First-principles data

arsenic on the gallium site near the interface of Al<sub>2</sub>O<sub>3</sub> on cation-terminated In<sub>0.5</sub>Ga<sub>0.5</sub>As(001), d = 0.6 Å from interface 1 on the In<sub>0.5</sub>Ga<sub>0.5</sub>As side, upper In<sub>0.5</sub>Ga<sub>0.5</sub>As (001) face with cation termination contacting Al<sub>2</sub>O<sub>3</sub>, 2×As + 2×O coordination by HSE06 hybrid DFT (remark: one site in one model; one charge is only metastable; not converged with the cell's size; this method missed its lab check) -> transition level above valence band of In0.5Ga0.5As (0/-1) 1.64 eV, transition level below conduction band of In0.5Ga0.5As (0/-1) -1.12 eV, transition level above valence band of amorphous Al2O3 (0/-1) 4.00 eV, transition level below conduction band of amorphous Al2O3 (0/-1) 1.44 eV, transition level above valence band of In0.5Ga0.5As (0/-2) 1.63 eV, transition level below conduction band of In0.5Ga0.5As (0/-2) -1.11 eV